Calculated properties

Formula	System	Functional	Remark	Result
amorphous In-Ga mixed oxide with a molar In-to-Ga ratio of 3:1	O atom (bonded to 4 In; 2.29 Å from the defect) at an O vacancy holding two H (charge +2; as one H on metal and a hydroxyl; the missing O was bonded to 3 In and 1 Ga; nearest metals In at 2.1 Å, Ga at 2.2 Å, In at 2.2 Å, In at 2.5 Å and In at 3.4 Å)	HSE06 on r²SCAN geometries	such values missed their lab check; a learned potential made the glass; the sign means little, as η is near 1	quadrupole coupling C_Q of ¹⁷O -2.06 MHz
A-La<sub>2</sub>O<sub>3</sub>	hafnium–oxygen complex (Hf<sub>La</sub>–O<sub>i</sub>), charge state -1	r2SCAN	such values missed their lab check	initial-state O 1s binding-energy shift from the perfect crystal (one atom 1.0 Å from the defect's centre) -0.70 eV; initial-state O 1s binding-energy shift from the perfect crystal (mean over 3 atoms 2.4 Å from the defect's centre) 0.29 eV; initial-state O 1s binding-energy shift from the perfect crystal (mean over 3 atoms 2.9 Å from the defect's centre) -0.43 eV; initial-state O 1s binding-energy shift from the perfect crystal (one atom 3.2 Å from the defect's centre) 0.01 eV; initial-state O 1s binding-energy shift from the perfect crystal (one atom 3.4 Å from the defect's centre) -0.48 eV
clean Cu(111) + 9.1 F/nm²	recoil ejection of F from the surface, F recoil perpendicular to and away from the surface, outermost site, 3 F–Cu surface bonds, cell area 0.66 nm², 0 K	r2SCAN	-	mean length of its F-Cu bonds to the surface (before the kick) 2.06 Å; Bader charge of the kicked F (before the kick) -0.67 e; mean Bader charge of the Cu bonded to it (before the kick) 0.33 e
SiBr<sub>2</sub>Cl_ads → SiBrCl_ads + Br_ads on silicon-terminated Mo<sub>5</sub>Si<sub>3</sub>(110)	-	optB88-vdW//rev-vdW-DF2	the same calculation in rev-vdW-DF2 missed its lab check; the saddle has no imaginary mode on a rigid slab; the saddle is mainly another motion than the bond's breaking	activation barrier from the adsorbed reactant 0.18 eV
CH<sub>3</sub>CHNCH<sub>3</sub>* on Al-terminated Ni<sub>2</sub>Al<sub>3</sub>(10-11)	-	detailed balance with unit sticking on rev-vdW-DF2	this method missed its lab check on binding energies	log10 of the desorption rate constant in s⁻¹ (200 °C) -5.6; log10 of the desorption rate constant in s⁻¹ (300 °C) -1.4; log10 of the desorption rate constant in s⁻¹ (400 °C) 1.4
amorphous In-Ga mixed oxide with a molar In-to-Ga ratio of 2:1	O atom (bonded to 4 In; 3.49 Å from the defect) at interstitial H (charge -1; as a hydroxyl; nearest metals In at 2.5 Å, In at 2.6 Å, In at 2.7 Å, Ga at 2.8 Å and Ga at 3.1 Å)	LAK on r²SCAN geometries	such values missed their lab check; a learned potential made the glass; metals trap two of the electrons, and in HSE06 such forms are almost never as stable as charge +1; includes a lasting rearrangement of the glass	quadrupole coupling C_Q of ¹⁷O -2.16 MHz
Al(dmap)I2 adsorbed on Al/Cu-terminated θ-CuAl2(101)	dmap: 1-dimethylamino-2-propoxide	rev-vdW-DF2	some starts fell apart, so it may be short-lived	zero-point energy change on adsorption -0.01 eV; net Bader charge on the adsorbate -0.52 e; work function change on adsorption (one adsorbate per 1.88 nm²) -0.52 eV; highest harmonic wavenumber of the adsorbate 3031 cm-1
amorphous phase of MgSiO<sub>3</sub>	one triplet O2 molecule	rev-vdW-DF2 on r²SCAN+rVV10 geometries	not checked against measurements; a learned potential made the glass; the search can miss sites where the gas takes an electron or reacts	solution energy at the lowest site (from the free gas, negative if bound, median over 5 cells) 0.24 eV
amorphous InGaZnO<sub>4</sub> quenched at 3 K/ps	Zn atom (bonded to 5 O; to 4 O without the defect; 3.92 Å from the defect) at an O vacancy holding one H (charge +1; as H on metal; the missing O was bonded to 1 In, 1 Ga and 1 Zn; nearest metals Zn at 1.8 Å, In at 2.0 Å, Ga at 2.5 Å, Ga at 3.3 Å and In at 3.7 Å)	HSE06 on r²SCAN geometries	such values missed their lab check; a learned potential made the glass; the sign means little, as η is near 1	quadrupole coupling C_Q of ⁶⁷Zn -6.6 MHz
La-P co-doped m-Hf<sub>0.5</sub>Zr<sub>0.5</sub>O<sub>2</sub> (P21/c), 6.25 cat% La and 6.25 cat% P	fully relaxed, single Hf<sub>14</sub>Zr<sub>14</sub>La<sub>2</sub>P<sub>2</sub>O<sub>64</sub> SQS	r²SCAN+rVV10	not checked against measurements; the polar phase is strongly distorted; a more distorted form of the stress-free polar phase is lower	energy relative to the polar Pca21 phase -59.0 meV per formula unit
Cl-terminated Si(100)-(2×1) (one Cl per dimer atom)	etch step Cl2(g) → Cl (held as an anion, near the surface but with no covalent bond to it) + Cl (on the site's own Si and its neighbour Ge), with the surface's Si-Ge parted (the first reaction of Cl2 near the Si-Ge back bond of (*Ge)2(*GeCl)SiCl; Ge in place of three of the site's Si neighbours), 1.18 nm² surface cell	r²SCAN+rVV10	-	zero-point correction to the activation barrier (from the adsorbed state) -0.01 eV; zero-point correction to the transition-state energy (relative to the separated reactants) 0.00 eV; zero-point correction to the adsorption energy before reaction 0.01 eV; zero-point correction to the reaction energy (from the separated reactants to the product) 0.03 eV
Si at the Rh(111)/TiN(001) coincidence interface	most stable solute position, Γ = 1/1.00 atoms/nm², 16:11 interface supercell, twisted by 4.3°, TiN lattice strained 2.4% and -0.8%	r2SCAN	an idealized interface, with no sites tried inside the TiN	shortest Si-Rh distance from the solute 2.43 Å; shortest Si-Ti distance from the solute 2.88 Å; shortest Si-N distance from the solute 3.25 Å; Bader charge of the Si solute 0.64 e; Voronoi volume of the Si solute 13.3 Å³
α-cristobalite SiO2(101) with 4.9 single silanols per nm²	band of the antisymmetric Si-O stretch of O bonded to two Si (one mode per cell) at the reacting site before the step O-SiMe3* + SiH(NMe2)3 → O-SiH(NMe2)2* + SiMe3(NMe2) (earlier: SiMe3(NMe2) binds at O-H and loses NMe2 as HNMe2), 1.6 nm² cell	r²SCAN+rVV10	-	mean length of the stretching bonds 1.626 Å; Cartesian force constant between the bond's two atoms (along the bond) 25.6 eV/Å²
amorphous Ga-Zn mixed oxide with a molar Ga-to-Zn ratio of 2:1	O atom (bonded to 2 Ga and 1 Zn; 2.93 Å from the defect) at an O vacancy (charge +2; the missing O was bonded to 3 Ga; nearest metals Ga at 2.5 Å, Ga at 3.3 Å, Zn at 3.3 Å, Zn at 3.4 Å and Ga at 3.5 Å)	r2SCAN	not checked against measurements; a learned potential made the glass; includes a lasting rearrangement of the glass; without the cell's charged background, about 0.2 eV higher per unit of positive charge; with the core hole its sign may differ	initial-state O 1s binding-energy shift (relative to its element's mean in the defect-free film) -0.07 eV; initial-state O 1s binding-energy shift (relative to the same atom without the defect) 0.20 eV
SiH<sub>3</sub>Cl* → SiH<sub>3</sub>* + Cl* on the Si-terminated tetragonal WSi<sub>2</sub>(112) surface with 9.6 CO/nm² preadsorbed	surface cell area 1.24 nm²	optB88-vdW//rev-vdW-DF2	the same calculation in rev-vdW-DF2 missed its lab check on clean surfaces' barriers; the layer has a lower arrangement that the search missed; the surface itself rearranges; counts from the reactant's rearranged layer; the top may be too high, as its layer is in a higher form than the reactant's; the search may have missed a lower arrangement of the layer; may include a further rebuilding of the surface; the layer is metastable	energy of the transition state relative to the gas-phase reactant 1.03 eV
CH<sub>2</sub> on EtCp-precovered Mo(110) (2.3 EtCp/nm²)	surface cell area 1.75 nm²	RPBE//rev-vdW-DF2	the same calculation in rev-vdW-DF2 missed its lab check on clean surfaces; the clean surface's cell may differ in width	change in adsorption energy from the clean surface (positive if weaker) 0.47 eV